atomic O adsorbed on Ru(0001) precovered with 0.6 cymene per nm², 1.59 nm² cell, cymene: p-cymene by rev-vdW-DF2 -> q_Bader(ads) -0.88 e, change in work function due to adsorption 0.02 eV, ω_max of the adsorbate (harmonic) 469 cm-1